At the DFT (r2SCAN) level, Rb₂NiO₃ (space group #63) shows a mass per unit volume of 3.92 g/cm3, an energy relative to the most stable decomposition products of 62 meV per atom and a cohesive energy (E_coh) of 3.65 eV/atom. At the DFT (r2SCAN) level, Zr₃Cu₅ (space group #64) (spin polarisation off) shows a mass per unit volume of 7.68 g/cm3, a cohesive energy (E_coh) of 4.65 eV/atom and a DOS(EF) of 0.843 per eV per atom. According to r2SCAN+rVV10, Cu4AuPO4 (space group P-1) has a mass per unit volume of 7.76 g/cm3, an energy relative to the most stable decomposition products of 48 meV per atom, a cohesive energy (E_coh) of 4.60 eV/atom and a DOS(EF) of 0.19 per eV per atom. At the r2SCAN+rVV10 level, Pb₂ZrO₅ (space group #4) shows a mass per unit volume of 8.54 g/cm3, an energy relative to the most stable decomposition products of 56 meV per atom and a cohesive energy (E_coh) of 5.39 eV/atom. According to r2SCAN+rVV10, SrHfS₄ (space group #12) has a mass per unit volume of 4.82 g/cm3 and a cohesive energy (E_coh) of 5.11 eV/atom. According to r2SCAN+rVV10, ErH2(BH4) (space group P21/m) has a mass per unit volume of 4.86 g/cm3 and an energy relative to the most stable decomposition products of 52 meV per atom. At the r2SCAN+rVV10 level, ZrF₄ (zirconium tetrafluoride) (space group #12) (spin polarisation off) shows a mass per unit volume of 4.84 g/cm3 and a cohesive energy (E_coh) of 5.92 eV/atom. As measured, ZrF4 (C2/c) has a cohesive energy of 5.85 eV per atom (heats of formation). As measured, ZrF4 (monoclinic, C2/c) has a density of 4.6 g/cm³ (single crystal). According to r2SCAN+U, Ca3ZnCoO6 (space group R-3c) has a mass per unit volume of 4.53 g/cm3 and an energy relative to the most stable decomposition products of 3 meV per atom.